- BaNiAs₂O₇ (No. 2): r2SCAN+U density 4.93 g/cm3, signed distance to the hull of all other phases (positive above) 19 meV atom⁻¹
- Sr2Ca2NiFeMo2O12 (P21/c): r²SCAN density 5.30 g/cm3, signed distance to the hull of all other phases (positive above) 49 meV atom⁻¹, energy of cohesion 5.66 eV/atom, electronic density of states at the Fermi level N(EF) 0.16 per eV per atom
- wurtzite-derived Mg₂SbN₃ (No. 36): r2SCAN+rVV10 density 4.38 g/cm3, signed distance to the hull of all other phases (positive above) 28 meV atom⁻¹, energy of cohesion 4.05 eV/atom
- manganese hafnium telluride MnHfTe (No. 129): r²SCAN density 8.70 g/cm3, signed distance to the hull of all other phases (positive above) 140 meV atom⁻¹, energy of cohesion 4.41 eV/atom, electronic density of states at the Fermi level N(EF) 0.44 per eV per atom
- HgZn2Se3 (Cc): r2SCAN+rVV10 density 6.44 g/cm3, signed distance to the hull of all other phases (positive above) 15 meV atom⁻¹, energy of cohesion 2.64 eV/atom
- Mg8ZnMo15O32 (Cm): r2SCAN+U density 5.46 g/cm3, signed distance to the hull of all other phases (positive above) 15 meV atom⁻¹
- GaGeAsO₆ (No. 102): r²SCAN density 6.15 g/cm3, signed distance to the hull of all other phases (positive above) 20 meV atom⁻¹, energy of cohesion 4.65 eV/atom
- rhombohedral BiFeO3 (R3c): r2SCAN+U density 8.29 g/cm3, signed distance to the hull of all other phases (positive above) 4 meV atom⁻¹ [experimental value: density 8.31 g/cm³ (polycrystal, pycnometer)]
- perovskite ScVO₃: r²SCAN density 4.66 g/cm3, signed distance to the hull of all other phases (positive above) 40 meV atom⁻¹, energy of cohesion 6.65 eV/atom
- silver nickel vanadium oxide AgNiVO₄ (No. 62): r2SCAN+rVV10 density 5.85 g/cm3, signed distance to the hull of all other phases (positive above) 28 meV atom⁻¹, energy of cohesion 5.19 eV/atom
- gallium titanium osmium oxide Ga₈Ti₇OsO₂₈ (No. 1): r²SCAN density 4.62 g/cm3, signed distance to the hull of all other phases (positive above) 135 meV atom⁻¹, energy of cohesion 5.73 eV/atom
- lutetium yttrium germanide Lu₃Y₂Ge₃ (No. 193): r²SCAN density 8.01 g/cm3, signed distance to the hull of all other phases (positive above) 20 meV atom⁻¹, energy of cohesion 4.98 eV/atom, electronic density of states at the Fermi level N(EF) 0.45 per eV per atom
- hafnium niobium carbide HfNbC₂ (No. 166): r²SCAN density 10.38 g/cm3, signed distance to the hull of all other phases (positive above) -6 meV atom⁻¹, energy of cohesion 7.89 eV/atom, electronic density of states at the Fermi level N(EF) 0.31 per eV per atom
- Cr3Mn10Si5 (I4mm): r²SCAN density 6.10 g/cm3, signed distance to the hull of all other phases (positive above) 72 meV atom⁻¹, energy of cohesion 3.89 eV/atom, electronic density of states at the Fermi level N(EF) 0.48 per eV per atom
- InGa₃(BO₃)₄ (No. 14): r2SCAN+rVV10 density 5.17 g/cm3, signed distance to the hull of all other phases (positive above) 15 meV atom⁻¹, energy of cohesion 5.93 eV/atom
- lanthanum selenide La₁₇Se₂₄ (No. 82): r²SCAN density 6.24 g/cm3, signed distance to the hull of all other phases (positive above) 14 meV atom⁻¹, energy of cohesion 5.43 eV/atom, electronic density of states at the Fermi level N(EF) 0.67 per eV per atom